TiN(100) (clean surface), surface N atom (bonded to 5 Ti, and to N of the adsorbate; level with the adsorbate-free surface's top heavy atom) beside reacted NF3 (split into N (on N and Ti) and 3 × F (on Ti)), coverage 0.86 × 10¹⁴ cm⁻²
functional: r2SCAN on r2SCAN+rVV10 geometries
remark: other products may be lower
atoms-in-molecules (AIM) charge on N in the ground state: -1.20 e
N Bader charge (core-hole state, incl. hole charge): -1.10 e